DFT results

SevenNet-0 (machine-learned potential) gives Ag₂HgSe₄Si (space group Pmn2₁) (remark: without LO-TO splitting) an ω_max(Γ) of 388 1/cm.
AM05 predicts that the Ni-Ag-Al compound NiAgAl₂ (space group Fm3̄m) (remark: without LO-TO splitting) has an ω_max(Γ) of 292 1/cm.
GGA-PBEsol gives the tantalum niobium carbide TaNb₂C (space group Cmmm) (remark: without LO-TO splitting) an ω_max(Γ) of 763 1/cm.
PET-OMat-S (machine-learned potential) gives Br₂Cl₂CrK₂ (space group I4/mmm) (remark: without LO-TO splitting) an ω_max(Γ) of 237 1/cm.
GGA-PBEsol predicts that the calcium zinc sulfide Ca₂ZnS₃ (space group P3̄m1) (remark: without LO-TO splitting) has an ω_max(Γ) of 326 1/cm.
EAM (force field) predicts that the Ni-Mo compound NiMo₅ (space group Cmmm) (remark: without LO-TO splitting) has an ω_max(Γ) of 280 1/cm.
SevenNet-0 (machine-learned potential) gives ordered PbSe₀.₅S₀.₅ (space group P4̄m2) (remark: without LO-TO splitting) an ω_max(Γ) of 175 1/cm.
EAM (force field) predicts that the Pt-Ni-Cu compound Pt₅NiCu₄ (space group P4/mmm) (remark: without LO-TO splitting) has an ω_max(Γ) of 244 1/cm.
PET-OMat-S (machine-learned potential) predicts that the strontium europium aluminum germanide SrEu₂Al₆Ge₆ (space group P3̄1m) (remark: without LO-TO splitting) has an ω_max(Γ) of 284 1/cm.
GGA-PBEsol predicts that Ca2Ir4ZnGa3 (space group P-4m2) (remark: without LO-TO splitting) has an ω_max(Γ) of 267 1/cm.
r²SCAN+rVV10 gives C₆H₈Cl₂N₂Ni (space group P2/c) (at 3 GPa) (remark: without LO-TO splitting) an ω_max(Γ) of 3316 1/cm.
HSE06+D3(BJ) gives OsO2F4 (space group P61) (+1.5% biaxial strain in the (0001) plane) (remark: without LO-TO splitting) an ω_max(Γ) of 1072 1/cm.
GGA-PBEsol gives the Ta-Pt compound Ta₈Pt (space group I4/mmm) (remark: without LO-TO splitting) an ω_max(Γ) of 184 1/cm.
SevenNet-0 (machine-learned potential) predicts that the indium gallium aluminum antimonide InGaAlSb₃ (space group Cm) (-1.5% uniaxial strain along [001]) (remark: without LO-TO splitting) has an ω_max(Γ) of 282 1/cm.
MACE-MPA-0 (machine-learned potential) gives La₃Sb₂Te (space group P3̄m1) (remark: without LO-TO splitting) an ω_max(Γ) of 133 1/cm.
Stillinger-Weber (force field) predicts that ordered Hg₀.₂₅Cd₀.₇₅S₀.₇₅Te₀.₂₅ (space group P3m1) (remark: without LO-TO splitting) has an ω_max(Γ) of 363 1/cm.